{"compound": "aqueous-phase C2H2N3⁻", "system": "singlet; ligand, in any protonation state: 1,2,4-triazole", "method": "ωB97M-V/SMD//B3LYP-D4 with no outer waters", "highest occupied MO energy [eV]": -8.718, "LUMO energy (may be a diffuse state) [eV]": 1.542, "solvation energy ΔE_solv in implicit solvent [kJ mol⁻¹]": -270.0, "magnitude of the dipole moment with the center of mass as origin [D]": 2.23}
{"compound": "[Fe(NH3)2(OH)(H2O)3]²⁺ in aqueous solution", "system": "sextet state, octahedral geometry", "method": "ωB97M-V/SMD//B3LYP-D4 with no outer waters", "highest occupied MO energy [eV]": -10.991, "LUMO energy (may be a diffuse state) [eV]": -1.208, "solvation energy ΔE_solv in implicit solvent [kJ mol⁻¹]": -902.0, "magnitude of the dipole moment with the center of mass as origin [D]": 6.71}
{"compound": "[PtCl2(OH)2(H2O)2] (solvent: water)", "system": "octahedral, spin multiplicity 1", "method": "ωB97M-V/SMD//B3LYP-D4 with no outer waters", "highest occupied MO energy [eV]": -10.293, "LUMO energy (may be a diffuse state) [eV]": -1.098, "solvation energy ΔE_solv in implicit solvent [kJ mol⁻¹]": -132.0, "total dipole μ_tot [D]": 8.32}
{"compound": "[Zr(CHO2)(OH)3(H2O)2] (solvent: water)", "system": "distorted octahedral, singlet, ligand bound by 1 carboxyl O; ligand, in any protonation state: formate", "method": "ωB97M-V/SMD//B3LYP-D4 with no outer waters", "highest occupied MO energy [eV]": -10.638, "LUMO energy (may be a diffuse state) [eV]": 0.646, "solvation energy ΔE_solv in implicit solvent [kJ mol⁻¹]": -146.5, "total dipole μ_tot [D]": 8.60}
{"compound": "aqueous [CoCl2(OH)(H2O)2]⁻", "system": "trigonal bipyramidal, quartet", "method": "ωB97M-V/SMD//B3LYP-D4 with no outer waters", "highest occupied MO energy [eV]": -9.174, "LUMO energy (may be a diffuse state) [eV]": 0.701, "solvation energy ΔE_solv in implicit solvent [kJ mol⁻¹]": -279.8, "magnitude of the dipole moment with the center of mass as origin [D]": 2.23}
{"compound": "[Bi(C2H8N2)(H2O)5]³⁺(aq)", "system": "distorted pentagonal bipyramidal, singlet, ligand bound by 2 amine N; ligand, in any protonation state: ethylenediamine", "method": "ωB97M-V/SMD//B3LYP-D4 with no outer waters", "highest occupied MO energy [eV]": -10.766, "LUMO energy (may be a diffuse state) [eV]": 0.363, "solvation energy ΔE_solv in implicit solvent [kJ mol⁻¹]": -1782.0, "magnitude of the dipole moment with the center of mass as origin [D]": 1.59}
{"compound": "[Ga(C4H5NO2)(OH)(H2O)4]²⁺ in aqueous solution", "system": "octahedral, singlet, ligand bound by 1 carbonyl O, protonated at amide N; ligand, in any protonation state: succinimidate", "method": "ωB97M-V/SMD//B3LYP-D4 with no outer waters", "highest occupied MO energy [eV]": -10.769, "LUMO energy (may be a diffuse state) [eV]": 0.233, "solvation energy ΔE_solv in implicit solvent [kJ mol⁻¹]": -937.1, "magnitude of the dipole moment with the center of mass as origin [D]": 20.04}
{"compound": "[Co(S2O3)(H2O)5] (solvent: water)", "system": "octahedral, quartet, ligand bound by 1 S; ligand, in any protonation state: thiosulfate", "method": "ωB97M-V/SMD//B3LYP-D4 with no outer waters", "highest occupied MO energy [eV]": -8.695, "LUMO energy (may be a diffuse state) [eV]": 0.488, "solvation energy ΔE_solv in implicit solvent [kJ mol⁻¹]": -305.4, "total dipole μ_tot [D]": 27.73}
{"compound": "aqueous [Ti(C6H5O)(OH)3(H2O)]", "system": "distorted trigonal bipyramidal, singlet, ligand bound by 1 phenolic O; ligand, in any protonation state: phenolate", "method": "ωB97M-V/SMD//B3LYP-D4 with no outer waters", "highest occupied MO energy [eV]": -8.523, "LUMO energy (may be a diffuse state) [eV]": 0.481, "solvation energy ΔE_solv in implicit solvent [kJ mol⁻¹]": -93.5, "total dipole μ_tot [D]": 5.14}
{"compound": "[Fe(C3H4N2)2(H2O)4]³⁺(aq)", "system": "octahedral, sextet, ligand bound by 2 ring N, protonated at ring N ×2; ligand, in any protonation state: pyrazole", "method": "ωB97M-V/SMD//B3LYP-D4 with no outer waters", "highest occupied MO energy [eV]": -10.280, "LUMO energy (may be a diffuse state) [eV]": -2.537, "solvation energy ΔE_solv in implicit solvent [kJ mol⁻¹]": -1668.6, "magnitude of the dipole moment with the center of mass as origin [D]": 14.78}
{"compound": "aqueous [Pb(C2H7NO)(H2O)4]²⁺", "system": "distorted pentagonal pyramidal, singlet, ligand bound by 1 alcohol OH and 1 amine N, protonated at coordinated alcohol O; ligand, in any protonation state: ethanolamine", "method": "ωB97M-V/SMD//B3LYP-D4 with no outer waters", "highest occupied MO energy [eV]": -10.248, "LUMO energy (may be a diffuse state) [eV]": 0.543, "solvation energy ΔE_solv in implicit solvent [kJ mol⁻¹]": -850.3, "magnitude of the dipole moment with the center of mass as origin [D]": 3.39}
{"compound": "aqueous [MoO(OH)4]⁻", "system": "distorted square pyramidal, doublet", "method": "ωB97M-V/SMD//B3LYP-D4 with no outer waters", "highest occupied MO energy [eV]": -8.489, "LUMO energy (may be a diffuse state) [eV]": 0.633, "solvation energy ΔE_solv in implicit solvent [kJ mol⁻¹]": -274.1, "magnitude of the dipole moment with the center of mass as origin [D]": 1.46}
{"compound": "[CrOF4(OH)]⁻(aq)", "system": "octahedral, spin multiplicity 1", "method": "ωB97M-V/SMD//B3LYP-D4 with no outer waters", "highest occupied MO energy [eV]": -11.750, "LUMO energy (may be a diffuse state) [eV]": -3.063, "solvation energy ΔE_solv in implicit solvent [kJ mol⁻¹]": -240.1, "magnitude of the dipole moment with the center of mass as origin [D]": 4.64}
{"compound": "[Mg(NO3)(H2O)5]+ in aqueous media", "system": "octahedral, singlet, ligand bound by 1 O; ligand, in any protonation state: nitrate", "method": "ωB97M-V/SMD//B3LYP-D4 with no outer waters", "highest occupied MO energy [eV]": -10.523, "LUMO energy (may be a diffuse state) [eV]": 0.439, "solvation energy ΔE_solv in implicit solvent [kJ mol⁻¹]": -408.6, "magnitude of the dipole moment with the center of mass as origin [D]": 21.63}
{"compound": "aqueous [Zn(C3H5O3)(H2O)5]⁺", "system": "octahedral, singlet, ligand bound by 1 carboxyl O, protonated at alcohol O; ligand, in any protonation state: L-lactate", "method": "ωB97M-V/SMD//B3LYP-D4 with no outer waters", "highest occupied MO energy [eV]": -10.265, "LUMO energy (may be a diffuse state) [eV]": 0.370, "solvation energy ΔE_solv in implicit solvent [kJ mol⁻¹]": -385.5, "magnitude of the dipole moment with the center of mass as origin [D]": 17.76}
{"compound": "[Zn(H2PO4)2(H2O)3] (solvent: water)", "system": "trigonal bipyramidal, singlet, ligand bound by 2 phosphoryl O, protonated at phosphoryl O ×4; ligand, in any protonation state: phosphate", "method": "ωB97M-V/SMD//B3LYP-D4 with no outer waters", "highest occupied MO energy [eV]": -10.614, "LUMO energy (may be a diffuse state) [eV]": 0.365, "solvation energy ΔE_solv in implicit solvent [kJ mol⁻¹]": -248.9, "total dipole μ_tot [D]": 19.29}